{"formula": "K5CuSe3", "sg": "P-62m", "xc": "PBEsol", "CBM effective mass [m_e]": 0.24}